Calculated properties

crystal  space group  functional  result
NbV2In  P4/mmm  DFT-r2SCAN  electrons per atom (filled shells, Nb 4d) 4.4; band centre from the Fermi level (filled shells, Nb 4d) -2.39 eV; electrons per atom (filled shells, V 3d) 3.8; band centre from the Fermi level (filled shells, V 3d) -1.90 eV; electrons per atom (filled shells, In 5s) 1.1; band centre from the Fermi level (filled shells, In 5s) -6.35 eV
NiPdCu6  No. 123  DFT-r2SCAN  absorption of a small sphere in water (400 to 700 nm) 20 μm²/μm³; absorption of a small sphere in water (700 to 1350 nm) 4.4 μm²/μm³
Ag3Au3Ga2  No. 63  DFT-r2SCAN  volume 18 Å³/atom
Cs6GaSb3  No. 11  r2SCAN+rVV10  bulk modulus 15 GPa
HfTaSe4  C2/m  r2SCAN+rVV10  interband ε2 (3 eV) 4.2; interband ε2 (5 eV) 8.3
NaInGe2O6  C2/c  DFT-r2SCAN  mean Bader charge (Na) 0.89 e; mean Bader charge (In) 2.04 e; mean Bader charge (Ge) 2.49 e; mean Bader charge (O) -1.32 e
Ba2Br3Cl  P-4m2  r2SCAN+rVV10  formation energy -2.6 eV/atom
Ni6AgAl  P4/mmm  DFT-r2SCAN  field gradient Vzz (Ag) -0.02 ×10²¹ V/m²; field gradient Vzz (Al) -0.33 ×10²¹ V/m²; field gradient's asymmetry (Al) 0.00; quadrupole coupling size (Al) 1.18 MHz; highest NQR line (Al) 0.355 MHz
Hg2BF4  No. 8  r2SCAN+rVV10  states at Fermi level with spin-orbit coupling 0.06 per eV per atom
YFe2AlC  No. 63  DFT-r2SCAN  plasma frequency 2.48 eV; rms Fermi velocity 3.30 ×10⁵ m/s; resistivity times mean free path 29.2 ×10⁻¹⁶ Ω m²; lowest plasma frequency 1.43 eV; highest plasma frequency 3.00 eV; resistivity times mean free path along best axis 21.0 ×10⁻¹⁶ Ω m²
Sr3Ca12Zn  No. 123  DFT-r2SCAN  colour CIELAB (L*) 89; colour CIELAB (a*) -4; colour CIELAB (b*) 14; colour CIELAB (C*) 15
SrNiPaS3  Cmcm  DFT-r2SCAN  energy above hull 30 meV/atom; cohesive energy 5.39 eV/atom; density 6.15 g/cm³; formation energy with spin-orbit coupling -1.773 eV/atom
HfRuGe  P-62m  DFT-r2SCAN  mean interband ε2 from 800 to 2500 nm 21
Y2VPt9  No. 123  DFT-r2SCAN  states at the Fermi level per eV per atom of its element (Y 4d) 0.13; states at the Fermi level per eV per atom of its element (V 3d) 1.38; states at the Fermi level per eV per atom of its element (Pt 5d) 0.63
TaOBrCl2  C2/m  r2SCAN+rVV10  electrons per atom (filled shells, Ta 5d) 2.6; band centre from the valence band top (filled shells, Ta 5d) -3.15 eV; electrons per atom (filled shells, O 2p) 4.8; band centre from the valence band top (filled shells, O 2p) -2.75 eV; electrons per atom (filled shells, Br 4p) 5.2; band centre from the valence band top (filled shells, Br 4p) -1.12 eV
Ti4Ga2CN  P-3m1  DFT-r2SCAN  unscreened plasma energy of free electrons 3.28 eV; least unscreened plasma energy over polarisations 2.67 eV; lowest plasmon 16.11 eV; sunlight absorbed by an opaque piece 46 %; daylight through a 10 nm film 20 %; width of hyperbolic range 0.00 eV
ordered Cs0.5K0.5Au  No. 38  DFT-r2SCAN  nearest neighbours (Au–Au) 2.90 Å; nearest neighbours (K–Au) 3.39 Å; nearest neighbours (Cs–Au) 3.58 Å
Rb2NiWS4  No. 70  r2SCAN+rVV10 shifted to the HSE06 gap  theoretical onset above band gap 0.51 eV; onset of direct absorption at 10 per μm 2.23 eV; direct absorption at 589 nm 1.4 per μm; efficiency of an ideal solar cell 0.5 μm thick by direct absorption 15.0 %
CaYB  No. 63  DFT-r2SCAN  mean Bader charge (B) -1.26 e
SrZn2GaAl  No. 44  DFT-r2SCAN  states at the Fermi level 0.31 per eV per atom
K2LuIrO6  No. 225  DFT-r2SCAN  states at the Fermi level 0.47 per eV per atom
Y3Sb2S  P-3m1  r2SCAN+rVV10  states at Fermi level with spin-orbit coupling 0.27 per eV per atom
CsEuSiS4  No. 19  r2SCAN+rVV10  bulk over shear modulus 1.81; longitudinal sound speed 3.30 km/s; transverse sound speed 1.86 km/s; mean sound speed 2.07 km/s; Debye temperature 204 K; minimum lattice thermal conductivity 0.43 W/(m K)
Sr2Ga7Sn  No. 115  DFT-r2SCAN  nearest neighbours (Ga–Ga) 2.50 Å; nearest neighbours (Ga–Sn) 2.74 Å; nearest neighbours (Sr–Ga) 3.42 Å